Calculated properties

compound & space group & system & theory & remark & specific surface energy [J/m²] \\
\hline
Zr2VC & P6_3/mmc & (11-20) face, 8.0 Å film & PET-OMat-S (machine-learned potential) & - & 1.41 \\
Y3CuO & Cmcm & (100) face, 3.6 Å film & DFT (r2SCAN) & - & 0.99 \\
Nb3W2Mo2 & R-3m & (10-11) surface, 7.7 Å film & PET-OMAD-S (machine-learned potential) & - & 3.27 \\
RbAgHgTe2 & C2/m & (100) face, 13.7 Å film & DFT (PBEsol) & - & 0.17 \\
LaInO3 & P6_3/mmc & (11-20) face, 7.6 Å film & DFT (PBEsol) & - & 0.93 \\
Eu2H3Br & P-3m1 & (11-20) face, 4.0 Å film & DFT (r2SCAN) & doubtful: it includes the strain energy of another functional's geometry & 0.55 \\
Sc5ZrP6 & C2/m & (010) surface, 11.1 Å film & BEEF-vdW & doubtful: it includes the strain energy of another functional's geometry & 1.54 \\
Zr6NO2 & Pnnm & (001) face, 19.4 Å film & hybrid DFT (HSE06) & doubtful: it includes the strain energy of another functional's geometry & 1.82 \\
SrMgPd2Ga & I-4m2 & (100) face, 8.4 Å film & r²SCAN+SOC & - & 0.95 \\
TiTa8 & I4/mmm & (100) surface, 19.6 Å film & PET-MAD-S 1.6 (machine-learned potential) & - & 2.81 \\
MnFe2Al3 & P4/mmm & (101) face, 8.1 Å film & DFT (r2SCAN) & - & 1.87 \\
CsBaIrH6 & F-43m & (110) face, 8.8 Å film & DFT (PBEsol) & - & 0.26 \\
Rb2PtTe2 & Immm & (100) face, 8.0 Å film & BEEF-vdW & doubtful: it includes the strain energy of another functional's geometry & 0.61 \\
Ti3Rh2Pt2 & C2/m & (001) surface, 6.3 Å film & hybrid DFT (HSE06) & doubtful: it includes the strain energy of another functional's geometry & 2.07 \\
MgCu4P2 & P4_2/mnm & (001) face, 5.6 Å film & DFT (r2SCAN) & - & 1.04 \\
LaCu3Ge2 & P6_3/mmc & (10-10) face, 10.6 Å film & DFT (r2SCAN) & - & 1.42 \\